When triclinic Be8InMg7S16 (P1, no. 1) is calculated with r2SCANh, the V/N is 18 Å³ per atom.
We ran r2SCAN+rVV10 on triclinic AlAs8Na9Ti3 (P1, no. 1) and found that its density is 3.18 g/cm³, its energy above the convex hull of competing phases is 56 meV/atom and its E_coh is 3.22 eV atom⁻¹.